crystal	case	method	remark	result
hydrogen–oxygen neutral-atom pair in isolation	lowest-energy state found, with respect to the isolated atoms	scalar-relativistic ωB97M-V	not checked against measurements	interaction energy (0.6 Å apart) 4.619 eV; interaction energy (0.7 Å apart) -1.015 eV; interaction energy (0.8 Å apart) -3.553 eV
an isolated pair of neutral Ar and Hg atoms	lowest electronic state found, relative to the separate atoms	scalar-relativistic r2SCAN	not checked against measurements	interaction energy (0.3 Å apart) 8342.2 eV; interaction energy (0.35 Å apart) 5623.5 eV; interaction energy (0.4 Å apart) 3901.9 eV; interaction energy (0.45 Å apart) 2769.6 eV; interaction energy (0.5 Å apart) 2016.0 eV; interaction energy (0.6 Å apart) 1142.3 eV
an isolated pair of neutral Mo and Re atoms	lowest electronic state found, relative to the separate atoms	scalar-relativistic CCSD(T)	not checked against measurements	interaction energy (0.4 Å apart) 7222.2 eV; interaction energy (0.45 Å apart) 5043.7 eV; interaction energy (0.5 Å apart) 3549.4 eV; interaction energy (0.6 Å apart) 1886.1 eV; interaction energy (0.7 Å apart) 1078.4 eV; interaction energy (0.8 Å apart) 632.1 eV
an isolated pair of neutral Ne and Rb atoms	lowest electronic state found, relative to the separate atoms	scalar-relativistic LDA	not checked against measurements	interaction energy (1.1 Å apart) 44.97 eV; interaction energy (1.2 Å apart) 31.51 eV; interaction energy (1.3 Å apart) 22.18 eV; interaction energy (1.4 Å apart) 15.49 eV; interaction energy (1.5 Å apart) 10.68 eV; interaction energy (1.6 Å apart) 7.262 eV
an isolated pair of neutral Mo and Ru atoms	lowest electronic state found, relative to the separate atoms	scalar-relativistic MP2	not checked against measurements	interaction energy (1 Å apart) 178.1 eV; interaction energy (1.2 Å apart) 59.96 eV; interaction energy (1.3 Å apart) 32.41 eV
scandium–xenon neutral-atom pair in isolation	lowest-energy state found, with respect to the isolated atoms	scalar-relativistic LDA	not checked against measurements	interaction energy (2 Å apart) 4.829 eV; interaction energy (2.2 Å apart) 2.131 eV; interaction energy (2.4 Å apart) 0.878 eV; interaction energy (2.6 Å apart) 0.329 eV; interaction energy (2.8 Å apart) 0.100 eV; interaction energy (3 Å apart) 0.004 eV
scandium–osmium neutral-atom pair in isolation	lowest-energy state found, with respect to the isolated atoms	scalar-relativistic MP2	not checked against measurements; lacks spin-orbit coupling, which matters here	interaction energy (1 Å apart) 127.5 eV; interaction energy (1.1 Å apart) 74.77 eV; interaction energy (1.2 Å apart) 42.41 eV
an isolated pair of neutral Si and Pd atoms	lowest electronic state found, relative to the separate atoms	scalar-relativistic PBE0	not checked against measurements	interaction energy (0.2 Å apart) 11490.0 eV; interaction energy (0.25 Å apart) 7046.7 eV; interaction energy (0.3 Å apart) 4645.3 eV; interaction energy (0.35 Å apart) 3238.0 eV; interaction energy (0.4 Å apart) 2294.9 eV; interaction energy (0.45 Å apart) 1641.5 eV
chromium–barium neutral-atom pair in isolation	lowest-energy state found, with respect to the isolated atoms	scalar-relativistic CCSD(T)	not checked against measurements	interaction energy (1.5 Å apart) 20.08 eV; interaction energy (1.6 Å apart) 13.32 eV; interaction energy (2 Å apart) 2.859 eV; interaction energy (2.2 Å apart) 1.463 eV; interaction energy (2.4 Å apart) 0.842 eV; interaction energy (2.6 Å apart) 0.191 eV
an isolated pair of neutral N and Sn atoms	lowest electronic state found, relative to the separate atoms	scalar-relativistic PBE0	not checked against measurements	interaction energy (0.15 Å apart) 11425.7 eV; interaction energy (0.2 Å apart) 6650.0 eV; interaction energy (0.25 Å apart) 4127.2 eV; interaction energy (0.3 Å apart) 2703.8 eV; interaction energy (0.35 Å apart) 1866.7 eV; interaction energy (0.4 Å apart) 1344.8 eV
silicon–sulfur neutral-atom pair in isolation	lowest-energy state found, with respect to the isolated atoms	scalar-relativistic PBE0	not checked against measurements	interaction energy (0.4 Å apart) 1098.7 eV; interaction energy (0.45 Å apart) 806.7 eV; interaction energy (0.5 Å apart) 594.2 eV; interaction energy (0.6 Å apart) 340.2 eV; interaction energy (0.7 Å apart) 208.6 eV; interaction energy (0.8 Å apart) 135.0 eV
helium–titanium neutral-atom pair in isolation	lowest-energy state found, with respect to the isolated atoms	scalar-relativistic PBE0	not checked against measurements	interaction energy (0.05 Å apart) 8932.0 eV; interaction energy (0.07 Å apart) 5683.3 eV; interaction energy (0.1 Å apart) 3380.7 eV; interaction energy (0.125 Å apart) 2392.1 eV; interaction energy (0.15 Å apart) 1783.1 eV; interaction energy (0.2 Å apart) 1092.5 eV
an isolated pair of neutral F and Ar atoms	lowest electronic state found, relative to the separate atoms	scalar-relativistic MP2	not checked against measurements	interaction energy (1.4 Å apart) 6.086 eV; interaction energy (1.5 Å apart) 4.112 eV; interaction energy (1.6 Å apart) 2.774 eV; interaction energy (1.8 Å apart) 1.320 eV; interaction energy (2 Å apart) 0.624 eV; interaction energy (2.2 Å apart) 0.273 eV
chlorine–rhenium neutral-atom pair in isolation	lowest-energy state found, with respect to the isolated atoms	scalar-relativistic LDA	not checked against measurements	interaction energy (0.3 Å apart) 7413.3 eV; interaction energy (0.35 Å apart) 4956.2 eV; interaction energy (0.4 Å apart) 3424.8 eV; interaction energy (0.45 Å apart) 2410.2 eV; interaction energy (0.5 Å apart) 1728.8 eV; interaction energy (0.6 Å apart) 950.7 eV
nitrogen–cesium neutral-atom pair in isolation	lowest-energy state found, with respect to the isolated atoms	scalar-relativistic ωB97M-V	not checked against measurements	interaction energy (1.8 Å apart) 0.611 eV; interaction energy (2 Å apart) -0.197 eV; interaction energy (2.2 Å apart) -1.028 eV
calcium–rubidium neutral-atom pair in isolation	lowest-energy state found, with respect to the isolated atoms	scalar-relativistic MP2	not checked against measurements	interaction energy (0.9 Å apart) 213.0 eV; interaction energy (1 Å apart) 143.1 eV; interaction energy (1.1 Å apart) 99.95 eV; interaction energy (1.2 Å apart) 70.93 eV; interaction energy (1.3 Å apart) 50.62 eV; interaction energy (1.4 Å apart) 36.69 eV